{"compound": "Y2GeI2", "space_group": "R-3m, no. 166", "system": "2D form, 1-layer slab", "method": "DFT (LDA)", "EA [eV]": 4.65}
{"compound": "TiHf2N3", "space_group": "C2/m, no. 12", "system": "neutral Hf vacancy (V_Hf) (site 1 of 2), 36-atom simulation cell, with respect to the elemental phases", "method": "PET-MAD-S 1.6 (machine-learned potential)", "E_form [eV]": 1.59}
{"compound": "LuLaNa2O4", "space_group": "I-4m2, no. 119", "method": "RPBE", "effective mass of electrons [mₑ]": 0.41}
{"compound": "MoSSe", "space_group": "P6_3mc, no. 186", "system": "2D form, 1-layer slab", "method": "PBE+D3(BJ)", "remark": "doubtful", "ionization energy [eV]": 5.24}